Within GFN1-xTB (tight binding), Ti in P6/mmm (+0.5% uniaxial strain along [11-20]) (remark: without LO-TO splitting) is found to have a highest zone-center phonon frequency of 280 cm-1.
Within MACE-MPA-0 (machine-learned potential), hexagonal Al3IrMn3Sn in P-6m2 (remark: without LO-TO splitting) is found to have a highest zone-center phonon frequency of 290 cm-1.
orthorhombic MgO3Zn2 in Imm2 (uniaxially strained by +2.4% along [001]) was studied in DFT (PBEsol) (remark: doubtful; without LO-TO splitting), where its highest zone-center phonon frequency equals 532 cm-1.
Within PET-OMAD-S (machine-learned potential), tetragonal platinum monosulfide (remark: without LO-TO splitting) is found to have a highest zone-center phonon frequency of 462 cm-1.
Within DFT (PBEsol), monoclinic AgNaO2 in C2/m (shear strain of +1.5% between the [010] and [100] directions) (remark: without LO-TO splitting) is found to have a highest zone-center phonon frequency of 579 cm-1.
tetragonal MoO9Te2 in P4/mmm was studied in PET-MAD-S 1.6 (machine-learned potential) (remark: without LO-TO splitting), where its highest zone-center phonon frequency equals 930 cm-1.
Within PET-MAD-S 1.6+D3(BJ) (machine-learned potential), rhombohedral GaInSe2 in R3m ((0001) biaxial strain, ε = +1%) (remark: without LO-TO splitting) is found to have a highest zone-center phonon frequency of 264 cm-1.
cubic As3In4P in P-43m ((001) biaxial strain, ε = +1.6%) was studied in PET-OMat-S (machine-learned potential) (remark: without LO-TO splitting), where its highest zone-center phonon frequency equals 273 cm-1.
Within rSCAN, CsCl-type rhodium aluminide (at 3 GPa) (remark: without LO-TO splitting) is found to have a highest zone-center phonon frequency of 286 cm-1.
Within PET-OMAD-S (machine-learned potential), tetragonal CuSi4ZnZr2 in P-4m2 (remark: without LO-TO splitting) is found to have a highest zone-center phonon frequency of 372 cm-1.
SnZrO3 in R3m (-1% biaxial strain in the (0001) plane) was studied in DFT (PBEsol) (remark: without LO-TO splitting), where its highest zone-center phonon frequency equals 604 cm-1.
Within PET-OMAD-S (machine-learned potential), trigonal Cu2Ir in P-3m1 (remark: without LO-TO splitting) is found to have a highest zone-center phonon frequency of 245 cm-1.